Simulation summary

crystal; system; method; remark; O 1s binding energy shift without final-state effects, relative to the O average in the defect-free film [eV]; initial-state chemical shift of the O 1s XPS binding energy from the same atom's defect-free value [eV]
low-density a-InGaZnO4 model with ρ = 5.24 g·cm⁻³; "O atom (bonded to 2 In and 1 Ga; 3.76 Å from the defect) at an O vacancy holding one H (charge -1; as H on metal; the missing O was bonded to 2 In and 1 Zn; nearest metals In at 1.6 Å, In at 1.8 Å, Zn at 2.2 Å, Zn at 2.6 Å and In at 3.4 Å)"; r²SCAN; "not checked against measurements; a learned potential made the glass; metals trap two of the electrons, and in HSE06 such forms are almost never as stable as charge +1; without the cell's charged background, about 0.2 eV higher per unit of positive charge; with the core hole its sign may differ"; 0.25; -0.05